TaPd5Al4 (P4/mmm), (101) surface, 5.8 Å film by HSE12s (remark: doubtful: the k-mesh, or the interpolation on it, may be too coarse) => electron work function 4.24 eV
bcc V, substitutional Ag dopant (Ag_V), 1 out of 54 by LDA+SOC => N(E) within ~0.4 eV of EF 1.429 states/eV per atom